At the HSE06 level, the point defect Rh_{Al} in zinc-blende AlP shows an E_ZPL (electron capture, initial charge +1) of 1.56 eV, a relaxation energy for electron capture in charge state +1 of 0.29 eV, an average phonon energy for electron capture in charge state +1 of 33 meV, a Huang–Rhys factor (lower bound) for electron capture in the +1 charge state of 8.6, a configuration-coordinate crossing-point barrier for electron capture by the +1 charge state of 1.40 eV and a PL peak position for radiative electron capture by the +1 charge state of 1.27 eV.
At the HSE06 on r2SCAN geometries level, an O atom (bonded to 3 In and 1 Ga; 2.84 Å from the defect) at interstitial H (charge -1; as a hydroxyl; nearest metals Ga at 2.4 Å, In at 2.5 Å, In at 2.8 Å, In at 3.0 Å and In at 3.6 Å) in amorphous In-Ga-Zn-O (In:Ga:Zn = 3:2:1) (remark: such values missed their lab check; a learned potential made the glass; it may ionize in a larger cell; metals trap two of the electrons, and in HSE06 such forms are almost never as stable as charge +1; the sign means little, as η is near 1) shows a C_Q (e²qQ/h) of ¹⁷O of 2.23 MHz.
At the PBE0-D3(BJ) level, the gas-phase reaction HfMe(OMe)3 → Hf(OMe)3 + Me (remark: not checked against measurements) shows a reaction entropy at 298 K and 1 bar of 166 J/(mol K).
According to HSE06, the point defect Al_{i} in alpha-MoO3 (No. 62) has a minimum Al–O interatomic distance in charge state +3 of 1.77 Å, a minimum Al–O interatomic distance in charge state +2 of 1.75 Å, a minimum Al–O interatomic distance in charge state +1 of 1.76 Å and a minimum Al–O interatomic distance in charge state 0 of 1.77 Å.
At the RPBE on r2SCAN geometries level, the point defect Pd_{Ir} in tetragonal IrO2 (No. 136) (chemical potentials bounded by the elemental phases or spontaneous vacancy formation, competing compounds not considered) (remark: not checked against measurements) shows a solution energy of Pd under Ir-rich conditions, relative to bulk Pd of 1.30 eV and a solution energy of Pd under O-rich conditions, relative to bulk Pd of -0.53 eV.
According to r2SCAN+rVV10, one NO molecule in porous organosilica glass (SiCOH) with Me/Si = 2/3 (simulation cell: Si27C18O45H54) (most favorable site in one cell, center to nearest glass atom 3.07 Å before insertion, shortest contact after insertion 2.78 Å for O–H, no thermal motion) (remark: the glass is a bond-switching model; the search can miss sites where the gas takes an electron or reacts) has a highest harmonic frequency of the guest (host atoms fixed) of 2000 cm⁻¹, a 2nd highest harmonic vibrational wavenumber of the guest in the rigid glass of 80 cm⁻¹, a 3rd highest harmonic frequency from the guest-only partial Hessian of 70 cm⁻¹, a harmonic vibrational frequency of the guest's 4th highest mode with the glass atoms frozen of 50 cm⁻¹ and a harmonic vibrational frequency of the guest's 5th highest mode with the glass atoms frozen of 40 cm⁻¹.
According to HSE06, a nearest-neighbor V_{Y}–N_{O} pair in cubic Y2O3 (No. 206) (charge -3, spin 1/2, on the Y site with 6 O at a mean 2.28 Å, about C1 symmetry, nucleus: O with 4 Y at 2.22 to 2.38 Å, 2.89 Å from the atom with the most spin) has a p-orbital spin population in the atom's PAW sphere of 0.015 electrons.
At the HSE06 level, the point defect Ir_{Ga} in monoclinic InGaZnO4 (No. 10) (Ga and Zn ordered in rows, charge 0, spin 1, about Cs symmetry, nucleus: O with 1 Ga at 1.86 Å, 1 Zn at 1.99 Å and 1 Ir at 2.02 Å, 2.02 Å from the atom with the most spin, mean of 2 alike) shows a p-orbital spin population in the atom's PAW sphere of 0.074 electrons.
According to HSE06, a nearest-neighbor H_{i}–Sn_{Hf} pair in monoclinic HfO2 (spin magnetic moments of 0 and 1 μB in charge states -1 and -2, respectively, metastable in charge state -1) (remark: one charge is never the lowest (negative U); the pair isn't bound at some charges; the host also self-traps holes; such energies were too low in their lab check) has a vertical emission energy for radiative capture of a hole by the defect in charge state -2 of 3.51 eV.
At the HSE06 level, a Si atom (bonded to 1 H at 1.46 Å, 2 O at 1.61 to 1.66 Å and 1 N at 1.73 Å; bonded to the added H; 1.8 Å into the amorphous SiO2 from the interface at the Si face (0001) of 4H-SiC) at an O vacancy with added 2 H (charge +2; 1.3 Å into the amorphous SiO2 from the interface at the Si face (0001) of 4H-SiC) in a stack of nitrided SiO2 on the 4H-SiC{0001} faces (remark: one small model of the interface) shows a q_IAO(Si) in the ground state of 1.46 e.
At the r2SCAN level, an O atom (bonded to 2 Ga and 2 Zn; 3.46 Å from the defect) at interstitial H (charge +1; as a hydroxyl; nearest metals Ga at 2.5 Å, Zn at 2.6 Å, Ga at 2.7 Å, In at 2.7 Å and In at 2.8 Å) in amorphous In-Ga-Zn-O (In:Ga:Zn = 1:1:2) (remark: not checked against measurements; a learned potential made the glass; includes a lasting rearrangement of the glass; without the cell's charged background, about 0.2 eV higher per unit of positive charge; with the core hole its sign may differ) shows an initial-state O 1s core-level shift (CLS) from the mean O binding energy in the defect-free film of 1.04 eV and an initial-state O 1s core-level binding energy shift relative to the same atom in the defect-free structure of 0.74 eV.
At the DD-r2SCAN level, the point defect Hf_{Ga} in zinc-blende GaP (No. 216) (lowest formation energy configuration for each q) (remark: not checked against measurements) shows a minimum principal component of the elastic dipole tensor for q = 0 (positive = expansive) of 4.4 eV, a second-largest principal component of the elastic dipole tensor for charge state 0 (positive if the defect expands the lattice) of 7.8 eV and a highest principal component of the elastic dipole tensor, P_max (charge state 0, positive for expansion of the host) of 7.8 eV.